{"formula": "amorphous InGaZnO4 of low density (5.53 g/cm³)", "case": "Zn atom (bonded to 4 O; 2.99 Å from the defect) at an O vacancy holding one H (charge +1; as H on metal; the missing O was bonded to 2 In and 1 Zn; nearest metals In at 1.9 Å, In at 2.0 Å, In at 3.2 Å, Zn at 3.4 Å and In at 3.4 Å)", "xc": "r2SCAN", "remark": "such values missed their lab check; a learned potential made the glass; includes a lasting rearrangement of the glass", "⁶⁷Zn NMR quadrupolar coupling parameter C_Q [MHz]": -13.1, "asymmetry parameter η of the electric field gradient tensor": 0.60}